First-principles data

Formula  Space group  Case  Theory  Remark  Highest phonon wavenumber at q = 0 (without LO–TO splitting) [cm⁻¹]
RuMo2Nb  Ama2  -  PET-OMAD-S (machine-learned potential)  without LO-TO splitting  283
SnGaAlI6  R3  -  PET-OMat-S+D3(BJ) (machine-learned potential)  without LO-TO splitting  365
SrFI  P4/nmm  lattice parameters set to BaFI values  PBEsol  without LO-TO splitting  245
Al5Ag3  P2/m  -  PBEsol  without LO-TO splitting  327
FeLiBr4  I-4  -  PBEsol  without LO-TO splitting  304
IrKS2  R3m  under uniaxial strain of +3% in the [0001] direction  PBEsol  without LO-TO splitting  343
Cu4CdLi5  Cmmm  -  r2SCAN  without LO-TO splitting  440
NbVAu2  P4/mmm  -0.75% biaxial strain in the (110) plane  PET-OMat-S (machine-learned potential)  without LO-TO splitting  192